Computed values

Task: estimate the LAK on r2SCAN geometries result for a Ga atom (with a share of the trapped electrons; neighbours O at 1.89, 1.97 and 2.03 Å; nearest metal Zn at 2.46 Å; 2.71 Å from the defect) at interstitial H (charge -1; as a hydroxyl; nearest metals In at 2.6 Å, In at 2.6 Å, Ga at 2.7 Å, Ga at 2.8 Å and In at 2.8 Å) in InGaZnO4 (amorphous, low density, 5.24 g/cm³) (remark: such values missed their lab check; a learned potential made the glass; metals trap two of the electrons, and in HSE06 such forms are almost never as stable as charge +1).
Answer: quadrupole interaction constant C_Q of the ⁷¹Ga nucleus -32.3 MHz and quadrupolar asymmetry 0.43